Simulation summary

| Crystal | Space group | System | Theory | Result |
|---|---|---|---|---|
| monoclinic K₂Re₃S₆ | C2/c | - | r2SCAN shifted to the HSE06 gap | refractive index n at 6° from [100] (λ = 589 nm) 3.00; refractive index along the b axis at 589 nm 3.08; 589 nm index of refraction with vibration direction nearly normal to (001) 3.16 |
| triclinic C₁₄H₁₃N₃O₄S | P1̄ | - | r2SCAN+rVV10 | electron effective mass at 8° from the a axis 5.1 m0; me* at 11° from the (010) plane normal 21 m0 |
| Ce4ON3 | Cmmm | - | DFT (r2SCAN) | electric field gradient Vzz at O 0.26 ×10²¹ V/m²; quadrupole asymmetry parameter for oxygen 0.95; O quadrupolar coupling constant CQ (absolute value) 0.161 MHz; highest nuclear quadrupole resonance frequency of oxygen 0.043 MHz |
| LaAu3In | Cmcm | - | DFT (r2SCAN) | maximum ρλ over the transport axes 17.6 ×10⁻¹⁶ Ω m² |
| hexagonal ScHfNi₄Ga₂ | P6̄m2 | - | DFT (r2SCAN) | density of states at the Fermi energy 0.65 per eV per atom |
| triclinic C₁₅H₁₅CuN₂O₆P | P1̄ | - | r2SCAN+rVV10 | average Bader volume of N 13.1 Å^3; average Bader volume of H 5.4 Å^3; average Bader volume of Cu 10.4 Å^3; average Bader volume of C 9.8 Å^3; average Bader volume of P 3.4 Å^3; average Bader volume of O 17.1 Å^3 |
| monoclinic LiSn(CO₃)(PO₄) | P2₁/m | - | DFT (r2SCAN) | calculated band-gap energy 4.2 eV |
| triclinic SnN₂F₄ | P1̄ | 119Sn Mössbauer effect | r2SCAN+rVV10 | isomer shift (IS) at the Sn site relative to CaSnO₃ or SnO₂ -0.06 mm/s; Sn quadrupole splitting 2.29 mm/s; electric field gradient Vzz at Sn -25.2 ×10²¹ V/m²; quadrupole asymmetry parameter for tin 0.77 |